DFT results

low-density non-crystalline InGaZnO$_{4}$ (mass density 5.53 g/cm³), Ga atom (bonded to 4 O; 3.23 Å from the defect) at interstitial H (charge -1; as a hydroxyl; nearest metals In at 2.5 Å, Ga at 2.5 Å, Ga at 2.6 Å, Zn at 2.6 Å and In at 3.1 Å) by r²SCAN (remark: not checked against measurements; a learned potential made the glass; metals trap two of the electrons, and in HSE06 such forms are almost never as stable as charge +1; includes a lasting rearrangement of the glass; without the cell's charged background, about 0.2 eV higher per unit of positive charge; with the core hole its sign may differ) → initial-state Ga 1s binding-energy shift (relative to its element's mean in the defect-free film) -0.18 eV, initial-state Ga 1s binding-energy shift (relative to the same atom without the defect) 0.08 eV